The reaction Mo(CO)6 → Mo(CO)5* + CO on AlN(0001) with θ(NH2) = 0.75 and θ(NH3) = 0.25 per top-layer Al atom (slab cell with a surface area of 1.00 nm²) was studied in r2SCAN+rVV10 (remark: the polar slab has an unscreened field), where its length of the new Mo-N bond in the product equals 2.52 angstrom.

Within optB88-vdW//rev-vdW-DF2, the reaction CH3NCCH* → CH2NCCH* + H* on Al/Co-terminated CoAl(110) (remark: not checked against measurements) is found to have an energy of reaction with all species adsorbed separately of -0.07 eV.

The reaction [C7H5O2]* + Ru(EtCp)2 → EtCp* + [C7H5O2]Ru(EtCp) (Ru(EtCp)2 = bis(ethylcyclopentadienyl)ruthenium) at a full inhibitor layer of benzoic acid (bound by PhCOOH + NH2* → C7H5O2* + NH3; 4.3 per nm²), less one molecule per cell, on amorphous Si3N4 surface with 4.3 NH2 nm⁻² and 4.3 NH nm⁻² (1.16 nm² supercell, gas pressure 10 Pa) was studied in transition-state theory on r2SCAN+rVV10 (remark: not checked against measurements; from a constrained structure, not a true saddle; its edge-sharing tetrahedra may be unusually reactive; one patch of a glass that a learned potential made; the final products' energy is unknown; the slab has a lower form; with estimated vibrations), where its base-10 logarithm of the per-site net rate in s⁻¹ at 150 °C, assuming no competing reactions equals -75.8, its base-10 logarithm of the per-site net rate in s⁻¹ at 250 °C, assuming no competing reactions equals -61.6 and its base-10 logarithm of the per-site net rate in s⁻¹ at 350 °C, assuming no competing reactions equals -51.9.

Within HSE06 on r2SCAN geometries, an O atom (neighbours Ga at 1.88 Å (which has 5 O), Ga at 2.04 Å (5 O), In at 2.15 Å (6 O); 2.49 Å from the defect) at an O vacancy (charge 0; the missing O was bonded to 1 In and 2 Ga; nearest metals Ga at 2.0 Å, In at 2.1 Å, Ga at 2.3 Å, In at 2.4 Å and In at 3.2 Å) in amorphous In-Ga oxide (In:Ga = 2:1) (remark: such values missed their lab check; a learned potential made the glass) is found to have a ¹⁷O quadrupolar coupling constant C_Q of 2.30 MHz and an asymmetry parameter η of the electric field gradient tensor of 0.22.

An inhibitor layer of isopropanol (bound by iPrOH → C3H7O* + ½ H2) on clean TiN(100) (slab cell with a surface area of 1.78 nm²) was studied in optB88-vdW//r2SCAN+rVV10 (remark: r2SCAN+rVV10 missed its lab check on layers' densities and losses; its electronic state is in doubt), where its coverage-dependent reaction energy per added molecule (3.4 to 3.9 molecules per nm²) equals -1.65 eV, its coverage-dependent reaction energy per added molecule (3.9 to 4.5 molecules per nm²) equals -1.52 eV, its coverage-dependent reaction energy per added molecule (4.5 to 5 molecules per nm²) equals -1.16 eV and its coverage-dependent reaction energy per added molecule (5 to 5.6 molecules per nm²) equals 0.13 eV.

Within r2SCAN+rVV10, Zr dopant on the Hf site at the 180° (100) domain wall in orthorhombic Pca2_1 Hf0.5Zr0.5O2 (with the tetragonal pattern reversed and the polar layers in register, cations ordered in planes that alternate along c, charge 0, defect at (0, 0, 0) of the non-polar parent's cell, one defect per 51 Å² of wall) is found to have a shortest bond length of Zr at its most favourable position at the domain wall of 2.03 angstrom, a Bader atomic charge of Zr in the minimum-energy configuration at the domain wall of 2.68 e, a minimum Zr bond length in the lower-energy domain of 2.04 angstrom and a net atomic charge of Zr from Bader analysis, preferred domain of 2.69 e.

The N_i defect in zinc-blende Si0.5Ge0.5 (ordered phase of the alloy, lowest-energy point on the hopping path) was studied in r2SCAN (remark: not checked against measurements), where its lowest eigenvalue of the elastic dipole tensor in charge state -1, with the Fermi level at the VBM (positive for lattice expansion) equals -0.2 eV, its elastic dipole tensor, middle principal component, q = -1, EF at VBM, positive if the defect expands the lattice equals 2.1 eV and its largest eigenvalue of the defect force-dipole tensor at charge -1, with the Fermi level at the valence band edge (positive when the defect expands the lattice) equals 9.3 eV.

Within r2SCAN+rVV10//rev-vdW-DF2, AlH2I adsorbed on Al/Rh-terminated RhAl(110) (remark: the same calculation in rev-vdW-DF2 missed its lab check on binding energies; a bond is so stretched that an adsorbate may be little more than its pieces; some starts fell apart, so it may be short-lived) is found to have a harmonic Gibbs free energy of adsorption at 10 Pa and 200 °C of -2.46 eV, a harmonic Gibbs free energy of adsorption at 10 Pa and 300 °C of -2.22 eV and a harmonic Gibbs free energy of adsorption at 10 Pa and 400 °C of -1.97 eV.

the reaction Al(Me-amd)(CH3)2* → Al(CH3)2* + Me-amd* on Ru(10-11) (Me-amd: N,N'-dimethylacetamidinate) was studied in RPBE//rev-vdW-DF2 (remark: this method puts whole depositions too far uphill), where its energy of reaction with all species adsorbed separately equals -0.59 eV.

the gas-phase ion-pair formation e⁻ + AlMe2(OMe) → AlMe2⁺ + OCH3⁻ + e⁻ was studied in ωB97M-V//ωB97X-D3(BJ) (remark: not checked against measurements), where its thermochemical threshold Eth(0 K) equals 9.57 eV.

Within rev-vdW-DF2, the elementary step Ta(NH2)Br(ad) → TaBr(ad) + NH2(ad) on ε-TaN(10-11) terminated by N atoms (remark: this method missed its lab check) is found to have an intrinsic activation energy of the surface step, from the adsorbed reactant of 0.69 eV.

Within transition-state theory on r2SCAN+rVV10, bis(cyclopentadienyl)dihydridomolybdenum adsorbed on a full inhibitor layer of aniline (bound by aniline → C6H6N* + ½ H2; 2.6 per nm²), less one molecule per cell, on bare Mo(110) (1.54 nm² cell, gas at 10 Pa) (remark: not checked against measurements; with estimated vibrations) is found to have a lg θeq for molecular adsorption at 250 °C, with no reactions considered of 0.0.